## KLaSn$_2$O$_6$ (P4/mmm, #123), -1.2% uniaxial deformation along [100]
PBEsol results
volume: 13.3 Å³ per atom

## HfPt$_2$Se$_6$ (C2/m, #12)
HSE06+D3(BJ) results
calculated smallest direct gap: 1.609 eV
median energy of the optical transitions: 3.711 eV

## Ga4BSbAs4 (Imm2)
SCAN results
remark: doubtful: the gap is so narrow that the bands may be crossed or inverted
calculated smallest direct gap: 0.082 eV

## Ta$_2$Si (I4/mcm, #140)
r²SCAN+SOC results
volume: 16.0 Å³ per atom

## Li$_2$HCl (R-3m, #166), +3% equibiaxial strain in (0001)
PBEsol results
hole mass (harmonic mean over directions): 0.760 m_e
energy relative to the unstrained cell: 4.797 meV/atom
mean in-plane stress, positive in tension: 2.363 GPa

## NbTaV$_2$C$_4$ (C2/m, #12)
PBEsol results
energy of formation: -0.56 eV per atom

## Ni$_2$AgCu$_4$ (Imm2, #44)
r2SCAN results
volume: 12.0 Å³ per atom

## YbFCl (P4/nmm, #129), pressure: 3 GPa
HSE06+BSE results
reflectance at 589 nm: 9.652 %
refractive index at 589 nm: 1.901

## Ag$_4$Al$_3$ (I4mm, #107)
PBEsol results
energy of formation: -0.03 eV per atom

## Sr$_2$PtO$_4$ (Cmmm, #65)
HSE06 results
calculated smallest direct gap: 2.781 eV

## Ga$_2$Te$_5$ (I4/m, #87)
r2SCAN results
volume: 32.7 Å³ per atom

## C$_5$H$_{12}$N$_2$S (P2$_1$/c, #14), pressure: 2 GPa
rVV10 results
remark: doubtful: the cell isn't fully relaxed; without LO-TO splitting
top optical phonon: 3227 cm⁻¹

## PrPtPdMg (P6$_3$mc, #186)
PBEsol results
volume: 19.8 Å³ per atom

## Ta$_3$V$_4$ (I4/mmm, #139)
r2SCAN results
lowest optical phonon at the zone centre (negative if imaginary): 42.93 cm⁻¹

## Hf$_3$TiC$_2$S$_2$ (P-6m2, #187)
PET-MAD-S 1.6 (machine-learned potential) results
transverse speed of sound in a polycrystal: 3.588 km/s
elastic Debye temperature: 485.2 K

## Zn$_2$SSe (Cmc2$_1$, #36)
r²SCAN+D4 results
remark: doubtful: it includes the strain energy of another functional's geometry
energy relative to the Pm order: 1.960 meV/atom

## V$_2$Al (Cmcm, #63)
HSEsol results
volume: 13.4 Å³ per atom

## LaCu$_6$As$_2$ (P4/mmm, #123)
PBEsol results
volume: 15.2 Å³ per atom

## Ge2MnSe4 (C2/m), spins up-up-down
BEEF-vdW results
remark: doubtful
energy relative to the parallel start: 3.144 meV per Mn atom

## Cu$_2$HgPbSe$_2$Te$_2$ (C2, #5), at the lattice parameters of Cu$_2$HgGeSe$_2$Te$_2$
r2SCAN results
calculated band gap: 0.00 eV

## Nb$_5$WCo$_4$ (P4/mmm, #123)
r²SCAN+SOC results
density of states within about 0.2 eV of the Fermi level: 1.048 states/eV per atom

## SrNiO$_3$ (P6$_3$mc, #186)
OFR2 results
volume: 11.8 Å³ per atom

## C16H24Br4CuN2 (C2)
rVV10 results
bulk modulus: 12 GPa

## PtNi$_3$Si$_4$ (Cmc2$_1$, #36)
r2SCAN results
volume: 12.8 Å³ per atom

## Al$_2$PAs (Pmn2$_1$, #31), -1.2% uniaxial deformation along [010]
PBEsol results
calculated band gap: 1.48 eV

## HfTi$_2$Cr$_2$N$_5$ (R3m, #160), +0.8% equibiaxial strain in (0001)
PET-OMat-S (machine-learned potential) results
energy relative to the unstrained cell: 1.858 meV/atom
mean in-plane stress, positive in tension: 3.792 GPa

## AgSn$_2$InTe$_4$ (P2/m, #10), +3% equibiaxial strain in (100)
r2SCAN results
longest distance from In to its first shell of neighbours: 3.106 Å
strain normal to the (100) plane: -3.418 %

## In$_2$Sc$_3$AlN$_6$ (Pm, #6)
LMBJ results
mean electron mass: 0.67 electron masses

## C$_6$Cl$_2$N$_2$S$_4$ (P2$_1$/c, #14), +1.2% equibiaxial strain in (001)
DD-PBE0 results
calculated band gap: 2.08 eV

## BaSrPt (P4/nmm, #129)
r2SCAN results
density of states within about 0.2 eV of the Fermi level: 0.583 states/eV per atom
elastic constant C11: 39.63 GPa
elastic constant C12: 16.37 GPa
elastic constant C13: 29.21 GPa
elastic constant C33: 51.32 GPa
elastic constant C44: -13.60 GPa

## IrCo$_2$Ni$_2$Al$_5$ (R3m, #160)
HSEsol results
calculated band gap: 0.00 eV

## InGeP (P3m1, #156)
r2SCAN results
density of states within about 0.2 eV of the Fermi level: 0.290 states/eV per atom
mean Fermi velocity: 10.04 10⁵ m/s
energy relative to the P63mc structure: -34.23 meV/atom